Calculated properties

Cd2As3I [C2/c], at 600 kelvin; r²SCAN+rVV10; cubic forces at classical thermal displacements percent of harmonic: 25; four phonon percent of heat carrying phonons scattering: 26; tunnelling percent of conductivity: 18
δ1-lithium zinc phosphate, at 600 kelvin; r2SCAN meta-GGA; cubic forces at classical thermal displacements percent of harmonic: 20; four phonon percent of heat carrying phonons scattering: 21; tunnelling percent of conductivity: 13